Calculated properties

According to r²SCAN, the Mn_Rh–Mn_Rh defect pair in Rh (No. 225) (supercell, N_sites = 108) (remark: this method missed its lab check on indium's pairs in Cu and Ag; this functional magnetizes the host in some of these cells, perhaps spuriously) has a binding energy of the lowest-energy configuration found (positive = attractive) of -0.002 eV.

According to RPBE, a 2-atom Nb cluster on TiN(111) terminated by a complete NH layer at the positions of the next N layer (before reaction with the surface) (remark: the same calculation in r2SCAN+rVV10 missed its lab check; rests on an intact structure that is metastable against reacting with the surface; an idealized termination) has a heaped or upright form energy, taken relative to the flat-lying form of 2.25 eV.

At the rev-vdW-DF2 level, the band of the antisymmetric N-H stretch of weakly hydrogen-bonded NH2 bonded to Hf and Si (2 modes per cell) at the reacting site after the step N-HfCl3* + N2H4 → N-HfCl2(NHNH2)* + HCl (earlier: HfCl4 binds at N-H and loses Cl as HCl) on β-Si3N4(0001) with 6.0 NH2 and 6.0 NH per nm² (1.5 nm² cell) (remark: such values missed their lab check in r2SCAN+rVV10; the product may have lower forms) shows an intensity-weighted mean harmonic frequency of 3432 1/cm.

According to r2SCAN+rVV10, the band of the antisymmetric Zr-N stretch of N bonded to two C and Zr (mixed with the rock of CH3 bonded to N; one mode per cell) at the reacting site after the step Hf-O-H* + Zr(NMe2)4 → Hf-O-Zr(NMe2)3* + HNMe2 (earlier: HfCl4 binds at O-H and loses Cl as HCl, then H2O replaces the grafted group's Cl with OH, releasing HCl (three times)) on α-cristobalite SiO2(101) with 4.9 single silanols per nm² (1.6 nm² cell) (remark: the product may have lower forms) has an average bond length for the stretching mode of 2.050 angstrom, a longitudinal interatomic force constant (Cartesian IFC) of the bond of 16.6 eV/Å² and a weight of the assigned motion in the band of 40 %.

At the optB88-vdW on rev-vdW-DF2 geometries level, an ordered monolayer of the carboxylic acid C8H8O2 (R-COOH → RCOO* + H*, R = benzyl, H* on a surface anion) on bare α-Al2O3(0001) (3.41 molecules per nm², 2 per cell) (remark: not checked against measurements) shows a ΔE_rxn per molecule (vs uncoated surface + gas, negative if favourable) of -3.00 eV.

At the r2SCAN + a Boltzmann size-effect model level, Nb3B4 (No. 71) ((010) single crystal, in-plane transport perpendicular to [100], fully diffuse surface scattering (p = 0)) (remark: not checked against measurements; its bulk resistivity comes from a calculation that missed its lab check) shows a line resistivity at 295 K (5 nm CD, aspect ratio 1) of 35.0 μΩ-cm, a line resistivity at 295 K (10 nm CD, aspect ratio 1) of 23.1 μΩ-cm and a line resistivity at 295 K (20 nm CD, aspect ratio 1) of 17.1 μΩ-cm.

According to LAK ΔSCF on r2SCAN geometries, a Ti atom (bonded to 1 O at 2.01 Å and 5 N at 2.05 to 2.14 Å; bonded to the added O; in the electrode's outer plane) at interstitial O (1.9 Å into the amorphous HfO2 from the electrode's outer plane) in a stack of TiN(001)/a-HfO2/TiN(001) stack (remark: atoms' shifts narrowly missed their lab check; one small model of the interface; the stack has a lower, rebuilt form; includes a wider rearrangement of the stack; atoms move off their sites) has a Fermi-level-referenced Ti 2p3/2 binding energy (calibrated with one measured line) of 455.07 eV and a Ti 2p core-level shift relative to the mean binding energy inside the defect-free electrode of 0.02 eV.

At the PBEsol on HSE06 geometries level, hafnium-site indium neighboring hafnium-site titanium in m-HfO2 (charge 0, spin 1/2, about C1 symmetry, nucleus: Ti with 7 O at 1.89 to 2.27 Å, part of the defect, 2.05 Å from the atom with the most spin) (remark: transition-metal guests' couplings missed their lab check; a lower, rearranged state exists; the orbital term is left out, and may be large) shows a dipolar hyperfine constant T for ⁴⁷Ti (A∥ = a_iso + 2T) of -0.15 MHz.

At the HSE level, Pca21-phase HfO2 with magnesium on 3.12% of its cation sites, 1.56% of its O sites vacant to compensate and a further 1.56% vacant without compensation (σ = 0, Hf31MgO62 SQS (one configuration), monodomain, direction 1 = longest axis, direction 3 = +P defined from the fluorite structure) (remark: not checked against measurements) shows a piezoelectric strain coefficient d33 of -1.7 pm/V, a piezoelectric strain coefficient d31 of -3.5 pm/V, a piezoelectric strain coefficient d32 of -1.5 pm/V, a piezoelectric strain coefficient d15 of -3.5 pm/V, a piezoelectric strain coefficient d24 of 6.0 pm/V and a d33,f with in-plane substrate clamping, along c of -3.12 pm/V.

At the LAK on r2SCAN geometries level, an H atom (of a hydroxyl; nearest O at 0.969 and 2.73 Å; its O has Ga at 1.88 Å (which has 4 O), Zn at 2.07 Å (4 O)) at interstitial H (charge -1; as a hydroxyl; nearest metals Ga at 2.4 Å, Zn at 2.6 Å, In at 3.0 Å, Ga at 3.1 Å and Ga at 3.5 Å) in amorphous In-Ga-Zn oxide (In:Ga:Zn = 1:2:1) (remark: such values missed their lab check, which had only other elements; a learned potential made the glass; it may ionize in a larger cell; metals trap two of the electrons, and in HSE06 such forms are almost never as stable as charge +1) shows a ²H quadrupole coupling C_Q (eQV_zz/h) of 0.296 MHz and an EFG tensor asymmetry of 0.07.

According to r²SCAN, Ni2Al3 (P-3m1) (D513 structure, in shear on (11-20) along [0001], other stresses relaxed) (remark: the indices depend on the axes' setting, which may be turned 180° about c from the usual one) has a true shear stress at a shear strain of 19.2% of 14.4 GPa and a true shear stress at a shear strain of 21% of 14.1 GPa.

According to r2SCAN + T-matrix and Boltzmann transport, boron-site lanthanum in zinc blende BP (No. 216) (defect charge +1, spin moment 1 μB, off-site La configuration, n_def = 1×10²⁰ cm⁻³, scattering by free carriers excluded) (remark: this method missed its lab check on dopants that give free carriers; leaves out scattering by the defect's spin or reorientation; rough, as its electronic state depends on the k-points; rough, as an atom is too loosely held to be harmonic) has a relative reduction in κph (300 K) of 80 % and a 300 K thermal resistivity rise due to defects of 8.5 m K/kW.

At the r2SCAN+rVV10 with HSE06 band edges + a hydrogenic model with r2SCAN's band mass level, interstitial silver in rhombohedral Bi2Te3 (No. 166) (remark: a lower state may be missing; spin-orbit coupling matters here, and is left out; less sure for a partly filled d or f shell; this method missed its lab check) shows a (+1/0) donor level above the valence band of 0.84 eV and a donor ionization energy (+1/0) of 0.00 eV.

According to CCSD(T)//ωB97X-D3(BJ), the protonolysis reaction SiH2Cl2(g) + PH3(g) → PH2SiHCl2(g) + H2(g) has a ΔH of reaction at 298 K of -8.5 kJ/mol.

According to r2SCAN+rVV10 with HSE06 band edges, arsenic-site hydrogen in Al4Sb3As (No. 215) (ordered alloy) has a highest stable charge state of 2 e.

At the r2SCAN with a full core hole level, an O atom (neighbours Zn at 1.85 Å (which has 4 O), Zn at 1.88 Å (4 O), Zn at 1.89 Å (4 O)) in amorphous ternary oxide containing gallium and zinc in a mole ratio of 1 to 2 (quenched sample no. 7, free of defects, convolved with a 1 eV broadening function, energies calibrated on the observed peak of ZnO) (remark: such values missed their lab check; a learned potential made the glass) shows a leading-edge position of the O K-edge XAS at σ_abs = 0.25 Mb of 531.52 eV, an absorption-weighted mean photon energy ⟨E⟩ at the O K edge from 528 to 548 eV of 538.80 eV, an O K-edge XAS peak position (1st of 3 peaks) of 534.5 eV, an energy position of oxygen K-edge XANES peak 2 of 3 of 537.5 eV and an E_peak (O K-edge absorption, peak 3 of 3) of 545.8 eV.

At the LC-ωPBE-D3(BJ)/SMD//B3LYP-D4 level, the aqueous YCl2(H2O)-OY(OH)2(H2O) + H3PO4 reaction (Y–O cleavage, Y2O3 cluster model) (3 extra explicit H2O, [etchant] = 1 M, incoming ligand coordinates to the metal first) (remark: this method missed its lab check; includes the metal's uptake of water; the metal may hold too few waters; forms with a further bridge, which can be much lower, were left out) shows a free energy of intermediate 3 with respect to the isolated reactants at 25 °C (bond not yet cleaved, metal bearing a new group other than water) of -149.1 kJ/mol and a relative Gibbs energy of TS4 (Y-O bond breaking, 25 °C, separated reactants set to zero) of -142.8 kJ/mol.

According to PBE0-D3(BJ)//ωB97X-D3(BJ), the vapor-phase conversion of SiH3OCH3 and AlH3 into SiH4 and AlH2(CH3O) by exchange of ligands (remark: not checked against measurements; the saddle lies below the separated products) has an activation enthalpy at 298 K relative to the separated reactants on the singlet surface of -54.7 kJ/mol.

At the harmonic transition-state theory on optB88-vdW//rev-vdW-DF2 level, the reaction Ir(MeCp)(chd)* → Ir(cyclo[C(CH2)CHCHCHCH])(chd)* + H* on Ir(100) (chd: 1,3-cyclohexadiene) (remark: the same calculation in rev-vdW-DF2 missed its lab check on barriers) shows a common logarithm of the reaction probability per molecule striking the surface from the gas at 300 °C of 0.0.

According to HSE06 on r2SCAN geometries, substitutional Ca on the Ga site at a pure-screw threading dislocation (b = c) in GaN (No. 186) ([0001] Burgers vector, [0001] line, energetically preferred core among those found, defect–defect distance along the line 10.4 Å) (remark: the same calculation in r2SCAN missed its lab check in Si) has a dislocation binding energy with the Fermi level at the middle of the band gap, positive if attractive, defect charge -1 in the bulk and 0 at the dislocation core of 1.94 eV, a binding energy to the dislocation in charge state +1 (positive = attractive) of 4.85 eV, a binding energy to the dislocation in charge state 0 (positive = attractive) of 3.29 eV and a binding energy to the dislocation in charge state -1 (positive = attractive) of 1.73 eV.

According to HSE06 on r2SCAN geometries, a Ga atom (bonded to 4 O; 3.19 Å from the defect) at interstitial H (charge +1; as a hydroxyl; nearest metals Ga at 2.5 Å, Ga at 2.6 Å, In at 2.7 Å, Ga at 3.2 Å and Ga at 3.4 Å) in amorphous ternary oxide containing indium and gallium in a mole ratio of 1 to 5 (remark: such values missed their lab check; a learned potential made the glass; includes a lasting rearrangement of the glass) has a ⁷¹Ga NMR quadrupolar coupling parameter C_Q of -13.8 MHz.

At the rev-vdW-DF2 level, an ordered monolayer of the carboxylic acid C13H10O2 (R-COOH → RCOO* + ½ H2, R = biphenyl-4-yl) on bare Pt(111) surface (remark: this kind of calculation missed its lab check) shows an optimal packing density among 3.75, 4.28 and 5 (lowest energy per molecule) of 5.00 molecules/nm².

At the r²SCAN level, TaSi2 (No. 180) (C40 structure, uniaxial tension along [0001], all other stress components relaxed) shows an initial modulus of elasticity of 442 GPa.

According to rev-vdW-DF2, SiH3OCH3 on the Si-terminated ZrSi2(021) surface (axes c < a < b) has a change in zero-point energy upon adsorption of 0.01 eV, a net adsorbate charge (Bader partitioning of the electron density) of -0.75 e, a ΔWF on adsorption, 0.92 nm² per adsorbate of -0.72 eV and a highest adsorbate normal-mode frequency (harmonic approximation) of 3042 1/cm.